Computed values

Task: estimate the DFT (r2SCAN) result for CdHg$_{6}$Se$_{7}$ [R3m].
Answer: density ρ 7.527 g cm⁻³, mean nearest-neighbor separation 2.673 Å, unit-cell parameter a 4.369 Å, lattice parameter c 74.82 Å and average distance from the Se site to its 4 nearest neighbors 2.674 Å

Q: What does DFT (r2SCAN) give for CsRbCa$_{2}$As$_{2}$ [P4mm]?
A: The density ρ is 3.420 g cm⁻³, the mean nearest-neighbor separation is 3.193 Å, the unit-cell parameter a is 5.173 Å, the lattice parameter c is 8.135 Å and the average distance from the As site to its 4 nearest neighbors is 2.973 Å.

Q: What does DFT (r2SCAN) give for ZnZrO3 [Pnma]?
A: The density ρ is 5.931 g cm⁻³, the mean nearest-neighbor separation is 2.019 Å, the unit-cell parameter a is 5.407 Å, the lattice parameter b is 7.930 Å, the lattice parameter c is 5.344 Å and the average distance from the Zn site to its 8 nearest neighbors is 2.435 Å.

Task: estimate the r2SCAN+D3(BJ) result for SiO$_{2}$ [P$\bar{3}$m1].
Answer: density ρ 3.560 g cm⁻³, mean nearest-neighbor separation 1.785 Å, unit-cell parameter a 2.668 Å and average distance from the O site to its 3 nearest neighbors 1.785 Å
In experiments on SiO2 (hexagonal), the density is 2650 kg/m³ (298 K).

Task: estimate the DFT (r2SCAN) result for SrMg$_{4}$O$_{5}$ [C2/m].
Answer: density ρ 3.908 g cm⁻³, mean nearest-neighbor separation 2.108 Å, unit-cell parameter a 10.15 Å, lattice parameter b 3.061 Å, lattice parameter c 8.055 Å and β (conventional cell) 115.9 °

Task: estimate the DFT (r2SCAN) result for CaMgAsBr [P4/nmm].
Answer: density ρ 3.626 g cm⁻³, mean nearest-neighbor separation 2.812 Å, unit-cell parameter a 4.597 Å, lattice parameter c 9.502 Å and average distance from the Ca site to its 4 nearest neighbors 2.917 Å

Q: What does DFT (r2SCAN) give for LaZn2Ga3 [P6/mmm]?
A: The density ρ is 7.014 g cm⁻³, the mean nearest-neighbor separation is 2.731 Å, the unit-cell parameter a is 5.630 Å, the lattice parameter c is 4.130 Å and the average distance from the Zn site to its 6 nearest neighbors is 2.628 Å.

Q: What does hybrid DFT (HSE06) give for Ba$_{3}$PbZr$_{2}$O$_{9}$ [P$\bar{3}$m1]?
A: The density ρ is 6.996 g cm⁻³, the mean nearest-neighbor separation is 2.267 Å, the unit-cell parameter a is 5.958 Å, the lattice parameter c is 7.300 Å and the average distance from the Pb site to its 6 nearest neighbors is 2.145 Å.